{"formula": "cubic ScTiMn4", "sg": "F-43m", "xc": "WC", "mean density of states in a window of roughly ±0.2 eV centred on EF [states/eV per atom]": 1.315, "spin polarization around the Fermi energy [%]": 26.40, "largest atomic spin magnetic moment [μB]": 0.329}
{"formula": "tetragonal Zr4Cd", "sg": "I4/mmm", "xc": "SG4", "mean density of states in a window of roughly ±0.2 eV centred on EF [states/eV per atom]": 0.915}
{"formula": "monoclinic Zr2SSeTe2", "sg": "Pm", "xc": "r²SCAN+rVV10", "mean density of states in a window of roughly ±0.2 eV centred on EF [states/eV per atom]": 0.112}
{"formula": "orthorhombic In2Ga2N3As", "sg": "Pmm2", "xc": "LAK", "mean density of states in a window of roughly ±0.2 eV centred on EF [states/eV per atom]": 0.085}